* SrZnGeS4 [I-4]: DFT (PBEsol) volume 23 Å³/atom